- trigonal Cs3ClBr2 [No. 164]: LDA C33 24.28 GPa, C44 15.52 GPa, VRH Poisson's ratio 0.326, isotropic aggregate VP 2.749 km s⁻¹, S-wave velocity of the polycrystalline material 1.396 km s⁻¹, Debye temperature from elastic constants 134.9 K
- trigonal La3Sb2Te [No. 164]: PBEsol C33 79.98 GPa, C44 50.88 GPa, direction-averaged ωp 3.412 eV, in-plane Drude plasma frequency 3.437 eV, Drude plasma energy ħω_p along the c axis 3.361 eV, orientationally averaged ρλ figure of merit 26.91 10⁻¹⁶ Ω m²
- trigonal Cs6OSe2 [No. 164]: PBEsol C33 26.19 GPa, C44 5.42 GPa, VRH Poisson's ratio 0.306, isotropic aggregate VP 2.348 km s⁻¹, S-wave velocity of the polycrystalline material 1.242 km s⁻¹, Debye temperature from elastic constants 124.4 K
- tetragonal scandium silver telluride (ScAgTe2) [No. 113]: PBEsol C33 71.52 GPa, C44 33.89 GPa, VRH Poisson's ratio 0.295, isotropic aggregate VP 3.627 km s⁻¹, S-wave velocity of the polycrystalline material 1.956 km s⁻¹, Debye temperature from elastic constants 221.1 K
- tetragonal intermetallic Cr3MnGa2 [No. 99]: PBEsol C33 296.0 GPa, C44 120.6 GPa, VRH Poisson's ratio 0.277, isotropic aggregate VP 6.706 km s⁻¹, S-wave velocity of the polycrystalline material 3.723 km s⁻¹, Debye temperature from elastic constants 541.2 K
- trigonal intermetallic SrLaAg2Ga2 [No. 164]: PBEsol C33 44.16 GPa, C44 15.55 GPa, direction-averaged ωp 3.909 eV, in-plane Drude plasma frequency 4.099 eV, Drude plasma energy ħω_p along the c axis 3.498 eV, orientationally averaged ρλ figure of merit 13.89 10⁻¹⁶ Ω m²
- YPdAs [P63mc]: HSE06 C33 131.7 GPa, C44 46.50 GPa, VRH Poisson's ratio 0.316, isotropic aggregate VP 4.717 km s⁻¹, S-wave velocity of the polycrystalline material 2.446 km s⁻¹, Debye temperature from elastic constants 301.4 K
- rhombohedral AlCsSbH [No. 160]: PBEsol C33 43.70 GPa, C44 16.15 GPa, VRH Poisson's ratio 0.241, isotropic aggregate VP 3.500 km s⁻¹, S-wave velocity of the polycrystalline material 2.043 km s⁻¹, Debye temperature from elastic constants 221.1 K